Calculated properties

dried a-SiO2 with strained, exposed Si atoms and 1.4 free OH groups per nm², O atom (bonded to H and O, and to Si of the surface; donating an H bond to O) of intact adsorbed H2O2, coverage 0.69 per nm² by r2SCAN+rVV10 (remark: one small patch, and a learned potential made the glass; the surface is metastable, as it has a lower form) -> d_O-H 1.01 angstrom, internuclear distance of the oxygen-oxygen bond 1.46 angstrom, interatomic distance of the O-Si bond (adsorbate to substrate) 1.82 angstrom, H···O distance of the donated hydrogen bond 1.62 angstrom, height along the surface normal, measured from the adsorbate-free slab's topmost heavy atom 0.2 angstrom